[PBE0-D3(BJ)//ωB97X-D3(BJ)] gas-phase dissociative electron attachment e⁻ + Sn(CH2SiMe3)Cl3 → SnCl3⁻ + CH2SiMe3 (remark: not checked against measurements): thermodynamic threshold energy at 0 K = -1.07 eV
[r2SCAN-D4//ωB97X-D3(BJ)] polar dissociation of an isolated ZnCl(OCH₂CF₃) molecule by electron impact to isomerized Zn(OCH₂CF₃)⁺ and Cl⁻ (remark: not checked against measurements): thermodynamic threshold energy at 0 K = 9.25 eV
[CCSD(T)//ωB97X-D3(BJ)] Br⁻ production by DEA to gas-phase GaCl₂Br with GaCl₂ as the neutral fragment (remark: not checked against measurements): thermodynamic threshold energy at 0 K = 0.32 eV
[PBE0-D3(BJ)//ωB97X-D3(BJ)] gas-phase dissociative ionization e⁻ + thiophene → C4H3S (SMILES [c]1ccsc1) + H⁺ + 2 e⁻ (remark: not checked against measurements): thermodynamic threshold energy at 0 K = 18.43 eV
[r2SCAN-D4//ωB97X-D3(BJ)] gas-phase dissociative electron attachment e⁻ + GeMe3(SiMe3) → GeMe2(SiMe3) + CH3⁻ (remark: not checked against measurements): thermodynamic threshold energy at 0 K = 3.12 eV
[B2GP-PLYP-D3(BJ)//ωB97X-D3(BJ)] gas-phase ion-pair formation e⁻ + Zr(vinyl)(OMe)3 → Zr(OMe)3⁺ + C2H3⁻ + e⁻ (remark: not checked against measurements): thermodynamic threshold energy at 0 K = 8.69 eV
[PBE0-D3(BJ)//ωB97X-D3(BJ)] dissociative attachment process e + SiHFCl₂ → H + SiFCl₂⁻ in the gas phase (remark: not checked against measurements): thermodynamic threshold energy at 0 K = 1.12 eV
[CCSD(T)//ωB97X-D3(BJ)] gas-phase electron-impact dissociative ionization C₂H₃Cl + e⁻ → Cl⁺ + C₂H₃ + 2e⁻, parent molecule: chloroethylene: thermodynamic threshold energy at 0 K = 16.89 eV
[r2SCAN-D4//ωB97X-D3(BJ)] dissociative ionization of gas-phase SiCl₂BrI by electron impact to give SiClBrI⁺ + Cl + 2e⁻ (remark: not checked against measurements): thermodynamic threshold energy at 0 K = 11.97 eV
[CCSD(T)//ωB97X-D3(BJ)] the gas-phase dissociative electron attachment e⁻ + RuF3(OH) → RuF2(OH) + F⁻ (remark: not checked against measurements; a ground state's spin is unsure): thermodynamic threshold energy at 0 K = 0.16 eV
[B2GP-PLYP-D3(BJ)//ωB97X-D3(BJ)] gas-phase electron-impact dissociative ionization e + HfO(OH)₂ → HfO(OH)⁺ + OH + 2e (remark: not checked against measurements): thermodynamic threshold energy at 0 K = 12.39 eV
[CCSD(T)//ωB97X-D3(BJ)] gas-phase dissociative ionization e⁻ + Hf(NEtMe) → Hf⁺ + NEtMe + 2 e⁻ (remark: not checked against measurements; an atom's spin-orbit lowering may be too small): thermodynamic threshold energy at 0 K = 10.42 eV
[B2GP-PLYP-D3(BJ)//ωB97X-D3(BJ)] electron-attachment-induced dissociation of gaseous CrBr into Br⁻ and a neutral chromium atom (remark: not checked against measurements): thermodynamic threshold energy at 0 K = 0.09 eV
[ωB97M-V//ωB97X-D3(BJ)] the gas-phase dissociative electron attachment e⁻ + YMeCl2 → YCl2⁻ + CH3 (remark: not checked against measurements): thermodynamic threshold energy at 0 K = 1.38 eV
[CCSD(T)//ωB97X-D3(BJ)] the gas-phase dissociative electron attachment e⁻ + SeI3 → SeI2⁻ + I (remark: not checked against measurements): thermodynamic threshold energy at 0 K = -2.20 eV
[r2SCAN-D4//ωB97X-D3(BJ)] the gas-phase dissociative ionization e⁻ + MnH(CO)2 → Mn(CO)2⁺ + H + 2 e⁻ (remark: not checked against measurements; a ground state's spin is unsure): thermodynamic threshold energy at 0 K = 9.16 eV
[B2GP-PLYP-D3(BJ)//ωB97X-D3(BJ)] gas-phase dissociative electron attachment e⁻ + BH2(SiMe3) → BH(SiMe3)⁻ + H (remark: not checked against measurements): thermodynamic threshold energy at 0 K = 3.44 eV
[PBE0-D3(BJ)//ωB97X-D3(BJ)] gas-phase dissociative ionization e⁻ + ZnEt(nPr) → ZnEt + nPr⁺ (rearranged) + 2 e⁻ (remark: not checked against measurements): thermodynamic threshold energy at 0 K = 9.91 eV
[B2GP-PLYP-D3(BJ)//ωB97X-D3(BJ)] F⁻ formation from gaseous GaF₂Br by electron-induced ion-pair dissociation, leaving GaFBr⁺ (remark: not checked against measurements): thermodynamic threshold energy at 0 K = 10.16 eV
[B2GP-PLYP-D3(BJ)//ωB97X-D3(BJ)] the gas-phase dissociative ionization e⁻ + CClBr3 → CClBr2⁺ + Br + 2 e⁻ (remark: this method's mean absolute error is over its lab check's limit): thermodynamic threshold energy at 0 K = 10.05 eV
[r2SCAN-D4//ωB97X-D3(BJ)] gas-phase electron-impact dissociative ionization SnClBr₃ + e⁻ → Br⁺ + SnClBr₂ + 2e⁻ (remark: not checked against measurements): thermodynamic threshold energy at 0 K = 14.73 eV
[CCSD(T)//ωB97X-D3(BJ)] the gas-phase dissociative electron attachment e⁻ + Ru(CO)(CNMe) → Ru(CO) + CNMe⁻ (as loosely held pieces), CNMe: methyl isocyanide (remark: not checked against measurements; some of this molecule's thresholds have a large triples correction; a ground state's spin is unsure): thermodynamic threshold energy at 0 K = 2.14 eV
[B2GP-PLYP-D3(BJ)//ωB97X-D3(BJ)] gas-phase dissociative ionization e⁻ + Hf(SiMe3)(OMe)3 → Hf(SiMe3)(OMe)2 + OCH3⁺ (rearranged) + 2 e⁻ (remark: not checked against measurements): thermodynamic threshold energy at 0 K = 12.77 eV
[PBE0-D3(BJ)//ωB97X-D3(BJ)] gas-phase dissociative electron attachment e⁻ + Mo(NtBu)2F2 → Mo(NtBu)F2⁻ + NtBu (remark: not checked against measurements): thermodynamic threshold energy at 0 K = 3.34 eV
[PBE0-D3(BJ)//ωB97X-D3(BJ)] gas-phase dissociative ionization e⁻ + NiH(acac) → NiH + acac⁺ (rearranged) + 2 e⁻, acac: acetylacetonato (remark: not checked against measurements): thermodynamic threshold energy at 0 K = 11.92 eV
[B2GP-PLYP-D3(BJ)//ωB97X-D3(BJ)] H⁻ formation from gaseous GeH₂(OH₂) by electron-induced ion-pair dissociation, leaving GeH(OH₂)⁺ (remark: not checked against measurements): thermodynamic threshold energy at 0 K = 8.80 eV
[ωB97M-V//ωB97X-D3(BJ)] the gas-phase dissociative electron attachment e⁻ + MoH → Mo + H⁻ (remark: not checked against measurements): thermodynamic threshold energy at 0 K = 1.60 eV
[PBE0-D3(BJ)//ωB97X-D3(BJ)] dissociative ionization of gas-phase ZrF₃(OH) by electron impact to give ZrF₂(OH)⁺ + F + 2e⁻ (remark: not checked against measurements): thermodynamic threshold energy at 0 K = 13.90 eV
[CCSD(T)//ωB97X-D3(BJ)] O⁻ production by DEA to gas-phase AsO(OH)₂ with As(OH)₂ as the neutral fragment (remark: not checked against measurements): thermodynamic threshold energy at 0 K = 2.25 eV
[r2SCAN-D4//ωB97X-D3(BJ)] GeH₂⁻ formation by DEA to GeH₂·THF with loss of THF in the gas phase, thf: tetrahydrofuran (remark: not checked against measurements): thermodynamic threshold energy at 0 K = -0.46 eV
[ωB97M-V//ωB97X-D3(BJ)] the gas-phase dissociative ionization e⁻ + Zr(GeH3)Cl3 → ZrCl3 + GeH3⁺ + 2 e⁻ (remark: not checked against measurements): thermodynamic threshold energy at 0 K = 10.16 eV
[B2GP-PLYP-D3(BJ)//ωB97X-D3(BJ)] gas-phase ion-pair formation e⁻ + n-C3F7OCH3 → n-C3F7⁻ + OCH3⁺ (rearranged) + e⁻, parent molecule: heptafluoropropyl methyl ether (remark: not checked against measurements): thermodynamic threshold energy at 0 K = 9.45 eV